With DFT-r2SCAN, we obtain for Zr3Co3Ge3H2 (space group P-62m) a bulk modulus of 172 GPa.